{"formula": "BaMg(CO₃)₂ (barium magnesium carbonate)", "sg": "No. 148", "case": "vacancy on the Ba sublattice", "xc": "r2SCAN with HSE06 band edges", "remark": "further charges may be stable", "unpaired-electron count n_unp at a net charge of -1": 1, "unpaired-electron count n_unp at a net charge of -2": 0.00}